Simulation summary

Within r2SCAN+rVV10, a tellurium substitutional on selenium (TeSe) in orthorhombic antimony selenide (Pnma) (4c Wyckoff site, 3 Sb neighbors, mean distance 2.87 Å) is found to have a closest tellurium–selenium distance, charge state +2 of 2.61 Å and a Te off-site displacement, q = +2 of 0.71 Å.